First-principles data

| compound | symmetry | system | functional | ω at 50% κph accumulation (100 nm grains) [1/cm] | ω at 90% κph accumulation (100 nm grains) [1/cm] |
|---|---|---|---|---|---|
| double perovskite Sr2FeSbO6 | P2_1/c, monoclinic | at 600 K | r2SCAN+U | 95 | 385 |
| Zn2Ge3O8 | C2/m, monoclinic | at 300 K | r2SCAN | 87 | 293 |